First-principles data

| formula | space group | functional | formation energy [eV per atom] |
|---|---|---|---|
| K4LiSn2N3 | P21 | DFT-r2SCAN | -0.25 |
| Li<sub>2</sub>FeP<sub>4</sub>O<sub>12</sub> | Pnma | DFT-HSE06 | -2.29 |
| Si5P6H14 | I213 | DFT-r2SCAN | -0.04 |
| YMn2GeSi | I4mm | DFT-r2SCAN | -0.60 |
| MgCr<sub>2</sub>ZrTe<sub>5</sub> | P2<sub>1</sub>/m | r2SCAN+rVV10 | -0.72 |
| GeSb2S4 | R-3m | r2SCAN+rVV10 | -0.23 |
| Fe2(SO4)2(OH)2·7H2O | P1 | r2SCAN+U+rVV10 | -1.27 |
| TmPtScO5 | P-1 | DFT-r2SCAN | -2.71 |
| YFe<sub>2</sub>Ge<sub>2</sub> | I4/mmm | DFT-r2SCAN | -0.47 |
| Al<sub>3</sub>C<sub>2</sub>N | R-3m | DFT-r2SCAN | -0.32 |
| Sc<sub>2</sub>Fe<sub>3</sub>Si | P6<sub>3</sub>/mmc | DFT-PBEsol | -0.55 |
| Be<sub>2</sub>AlGe<sub>2</sub>N<sub>5</sub> | P-3m1 | DFT-r2SCAN | -0.69 |